Calculated properties

Task: estimate the GGA-PBEsol result for lanthanum ruthenium iodide (La$_8$Ru$_3$I$_4$) (space group R$\bar{3}$m).
Answer: net magnetization 0.00 μB/atom

Task: estimate the r²SCAN result for chromium nickel antimonide (CrNiSb$_2$) (space group P$\bar{3}$m1).
Answer: net magnetization 0.00 μB/atom

Task: estimate the r²SCAN result for the Co-Pd compound Co$_5$Pd (space group R32).
Answer: net magnetization 1.60 μB/atom

Task: estimate the r²SCAN result for lithium lanthanum arsenide (LiLaAs$_2$) (space group P2$_1$/m).
Answer: net magnetization 0.00 μB/atom

Task: estimate the r²SCAN+D3 result for Ta3SI7 (space group P3m1).
Answer: net magnetization 0.00 μB/atom

Q: What does r²SCANh give for RhPSe (space group P213)?
A: The net magnetization is 0.00 μB/atom.

Task: estimate the r²SCAN result for CsBaCoFeO$_4$ (space group C2/m).
Answer: net magnetization 0.00 μB/atom

Q: What does r²SCAN give for sodium triborate (space group Cc)?
A: The net magnetization is 0.00 μB/atom.

Q: What does r²SCAN give for LiMgAlF6 (space group P2)?
A: The net magnetization is 0.00 μB/atom.

Q: What does r²SCAN give for rubidium nickel oxide (Rb$_3$NiO$_3$) (space group Imm2)?
A: The net magnetization is 0.00 μB/atom.

Task: estimate the r²SCAN result for copper chromium oxide (Cu$_2$CrO$_4$) (space group I4$_1$/amd).
Answer: net magnetization 0.00 μB/atom

Task: estimate the r²SCAN result for NaAl2F7 (space group Imma).
Answer: net magnetization 0.00 μB/atom